Crystal & Symmetry & Case & Method & Remark & ΔE$_{sub}$ [eV] \\
\hline
Si$_{8}$CGe$_{7}$ & Pmm2 & $\mathrm{Sb_{Si}}$ (site 4 of 6), substitution level 1/16 & LDA & doubtful: it includes the strain energy of another functional's geometry & 0.85 \\
SbSeCl & - & $\mathrm{Br_{Cl}}$ in a sheet, substitution level 1/12 & PET-MAD-S 1.6 (machine-learned potential) & - & 0.20 \\